Simulation summary

trigonal AlAsSiS (space group P3m1), 2D form, 1 layer by DFT-LDA (remark: doubtful) → electron affinity χ 4.21 eV